r2SCAN meta-GGA run on Al4AgBa3 (Pmmn) finished: L* value = 76, colour parameter a* = 2, CIE 1976 b* coordinate = 1, chroma (C*ab) = 2
r2SCAN meta-GGA run on GaIn2Mg4 (Immm) finished: L* value = 92, colour parameter a* = 0.00, CIE 1976 b* coordinate = -2, chroma (C*ab) = 2
r2SCAN meta-GGA run on Rh2CuSb (I4/mmm) finished: L* value = 77, colour parameter a* = 0.00, CIE 1976 b* coordinate = 6, chroma (C*ab) = 6
r2SCAN meta-GGA run on Ca2PtCuAl4 (Amm2) finished: L* value = 76, colour parameter a* = 2, CIE 1976 b* coordinate = -2, chroma (C*ab) = 3
r2SCAN meta-GGA run on AuLaCaSi3 (Fmmm) finished: L* value = 73, colour parameter a* = -4, CIE 1976 b* coordinate = 0.00, chroma (C*ab) = 4
r2SCAN meta-GGA run on Bi3PdZr5 (P63/mcm) finished: L* value = 74, colour parameter a* = 2, CIE 1976 b* coordinate = 3, chroma (C*ab) = 3
r2SCAN meta-GGA run on Cu3PtPd3 (R-3) finished: L* value = 84, colour parameter a* = 1, CIE 1976 b* coordinate = 5, chroma (C*ab) = 5
r2SCAN meta-GGA run on AlFe3Nb2 (P63/mmc) finished: L* value = 80, colour parameter a* = 0.00, CIE 1976 b* coordinate = 0.00, chroma (C*ab) = 0.00
r2SCAN meta-GGA run on Ir2Mg5Y (Immm) finished: L* value = 82, colour parameter a* = -1, CIE 1976 b* coordinate = 6, chroma (C*ab) = 7
r2SCAN meta-GGA run on Mg6CrS8 (Fm-3m) finished: L* value = 43, colour parameter a* = 1, CIE 1976 b* coordinate = -10, chroma (C*ab) = 10
r2SCAN meta-GGA run on Al4AuSr (Cmcm) finished: L* value = 82, colour parameter a* = 2, CIE 1976 b* coordinate = -1, chroma (C*ab) = 2
r2SCAN meta-GGA run on RhNb3Se6 (P6322) finished: L* value = 69, colour parameter a* = 0.00, CIE 1976 b* coordinate = 0.00, chroma (C*ab) = 1
r2SCAN meta-GGA run on Pd4Sr3Ge4 (I-43m) finished: L* value = 78, colour parameter a* = -3, CIE 1976 b* coordinate = 10, chroma (C*ab) = 11
r2SCAN meta-GGA run on Rh8W (I4/mmm) finished: L* value = 88, colour parameter a* = 0.00, CIE 1976 b* coordinate = -1, chroma (C*ab) = 1
r²SCAN+rVV10 run on La2SbTe (P4/mmm) finished: L* value = 62, colour parameter a* = -1, CIE 1976 b* coordinate = -1, chroma (C*ab) = 1
r2SCAN meta-GGA run on InRh3Zr2 (P-3m1) finished: L* value = 71, colour parameter a* = 0.00, CIE 1976 b* coordinate = -5, chroma (C*ab) = 5
r2SCAN meta-GGA run on InPd3Ca3 (Cmcm) finished: L* value = 77, colour parameter a* = 7, CIE 1976 b* coordinate = 6, chroma (C*ab) = 10
r²SCAN+rVV10 run on Ba2IrBiN (P4/mmm) finished: L* value = 71, colour parameter a* = 8, CIE 1976 b* coordinate = 3, chroma (C*ab) = 9
r2SCAN meta-GGA run on Eu2ZnP2 (Cmc21) finished: L* value = 63, colour parameter a* = -1, CIE 1976 b* coordinate = -5, chroma (C*ab) = 5
r2SCAN meta-GGA run on CaScCu2 (P4/mmm) finished: L* value = 76, colour parameter a* = 0.00, CIE 1976 b* coordinate = 13, chroma (C*ab) = 13
r2SCAN meta-GGA run on Pt6Sn2B (C2/m) finished: L* value = 79, colour parameter a* = 0.00, CIE 1976 b* coordinate = 1, chroma (C*ab) = 1
r2SCAN meta-GGA run on CaCu2Al3 (P6/mmm) finished: L* value = 84, colour parameter a* = 0.00, CIE 1976 b* coordinate = 2, chroma (C*ab) = 2
r2SCAN meta-GGA run on AlPd12Mg3 (P4/mmm) finished: L* value = 82, colour parameter a* = 1, CIE 1976 b* coordinate = -1, chroma (C*ab) = 1
r2SCAN meta-GGA run on SnCoRh2 (I4/mmm) finished: L* value = 74, colour parameter a* = 4, CIE 1976 b* coordinate = -3, chroma (C*ab) = 5